Computed values

With r2SCAN+SOC, we obtain for N replacing C in YPt2B2C [I4/mmm, tetragonal] (N doping level: 20%) a DOS within ~0.4 eV of EF of 0.276 states/eV per atom.
With mTASK, we obtain for the (100) surface of BaHfWN4 [P21/m] (10.8 Å film) an ionization potential of 4.41 eV.
Calculations on a neutral Os-site vacancy in Li4OsH6 [R-3c, rhombohedral] (44-atom supercell, referenced to the pure elements) with DFT-LDA (remark: doubtful: it includes the strain energy of another functional's geometry) yield an E_f of 5.87 eV.
With hybrid DFT (HSE06), we obtain for SrMgS2O8 [R-3] a cell parameter a of 4.808 angstrom and a unit-cell edge length c of 21.58 angstrom.
With HSE12, we obtain for TlAlPo2 [I4/mcm, tetragonal] a theoretical bandgap of 0.56 eV.
With HSE12s, we obtain for the RhCoZnAl (110) surface [F-43m, cubic] (film thickness 4.1 Å) a magnetization M of 0.49 μ_B/atom.
Calculations on the MgNiO3 (001) surface [Pnma, orthorhombic] (film thickness 7.3 Å) with DFT (PBEsol) yield a DOS within ~0.2 eV of EF of 0.586 states/eV per atom.
Calculations on ScAlTiO5 [Cmc21, orthorhombic] with hybrid DFT (HSE06) yield a cell parameter a of 3.754 angstrom, a cell parameter along the b axis of 9.835 angstrom and a unit-cell edge length c of 9.747 angstrom.
With DFT (PBEsol), we obtain for a neutral O interstitial in Mg2GeO4 [Pbam] (28-atom cell) (remark: doubtful: this method may have relaxed the cell to another structure than the given one) a theoretical largest eigenvalue gap in the neighborhood of the Fermi level of 3.203 eV and a theoretical energy gap between occupied and unoccupied states of 3.203 eV. When Mg2GeO4 (spinel, Fd-3m) is measured, the optical gap is 5.1 eV (film, spectroscopic ellipsometry).
With DFT (r2SCAN), we obtain for the Hf3Pd5 (110) surface [P4/mmm, tetragonal] (film thickness 4.8 Å) a mean NN distance of 2.635 angstrom, a geometric slab thickness excluding atomic radii of 2.324 angstrom and a shortest interatomic distance d_min of 2.605 angstrom.
Calculations on the YNi4Ga2Al (10-10) surface [R-3m, rhombohedral] (film thickness 5.8 Å) with DFT (PBEsol) yield an E_surf of 1.85 J/m^2.
With hybrid DFT (HSE06), we obtain for Rh replacing Ni in Rb3NiO2 [P42/mnm, tetragonal] (substituted fraction x = 1/4) (remark: doubtful: two programs disagree under PBEsol) a total spin magnetic moment of the cell of 5 Bohr magnetons and a maximum spin magnetic moment on a single atom of 1.232 Bohr magnetons.